DFT results

* SiC (F-43m), interstitial F at the C core of the 90° Shockley partial, Burgers vector 1/6⟨112⟩, line along ⟨110⟩, glide plane (111), core structure: glide set, with the double-period reconstruction, one defect per 12.3 Å of line: r2SCAN d<sub>NN</sub>(F), bulk, q = +1 1.52 Å, Löwdin charge of F in the bulk, charge state +1 -0.26 e
* Nb (Im-3m, cubic), fluorine interstitial at a 71° mixed dislocation with Burgers vector b = 1/2⟨111⟩, b = 1/2⟨111⟩, line direction ⟨111⟩, slip plane (110), defect spacing of 8.5 Å along the line: PBEsol bulk value of the shortest F bond length 2.08 Å, Löwdin partial charge of F in bulk material -0.33 e